[DFT-HSE06] BaCoSi2, (100) slab, thickness t ≈ 10 Å (ordered-cell indices): electronic DOS in a window of about ±0.2 eV centered on the Fermi energy = 0.440 states/eV per atom
[DFT-r2SCAN] Sc2ZnGa, (110) film, about 9 Å thick: electronic DOS in a window of about ±0.2 eV centered on the Fermi energy = 0.811 states/eV per atom
[optPBE-vdW] FrCuAs (C2/m): electronic DOS in a window of about ±0.2 eV centered on the Fermi energy = 0.676 states/eV per atom
[vdW-DF] ordered Ba0.5Sr1.5Zn (P4mm), (110)-oriented surface, film thickness 11.1 Å (remark: doubtful): electronic DOS in a window of about ±0.2 eV centered on the Fermi energy = 0.898 states/eV per atom
[DFT-r2SCAN] LaNiCuSi2 (P4/nmm), (100)-oriented surface, film thickness 8.2 Å: electronic DOS in a window of about ±0.2 eV centered on the Fermi energy = 0.585 states/eV per atom
[LDA (VWN)] HfZrSi2 (P4/mmm): electronic DOS in a window of about ±0.2 eV centered on the Fermi energy = 0.249 states/eV per atom, mean Fermi velocity ⟨vF⟩ = 3.813 10⁵ m/s
[DFT-r2SCAN] Ca3IrIn3Ge2 (P-62m), (10-10)-oriented surface, film thickness 6.3 Å: electronic DOS in a window of about ±0.2 eV centered on the Fermi energy = 0.754 states/eV per atom
[DFT-PBEsol] Nb4GeC2Sb (P-6m2), (11-20) surface, 4.9 Å film: electronic DOS in a window of about ±0.2 eV centered on the Fermi energy = 0.556 states/eV per atom